Calculated properties

- Cs2AgTlCl4F2 (space group No. 139): SevenNet-l3i5+D3(BJ) (machine-learned potential) (remark: doubtful: the cell and its end members may not have kept one structure) mixing enthalpy with respect to Fm$\bar{3}$m Cs$_2$AgTlF$_6$ and Fm$\bar{3}$m Cs$_2$AgTlCl$_6$ 32.82 meV atom⁻¹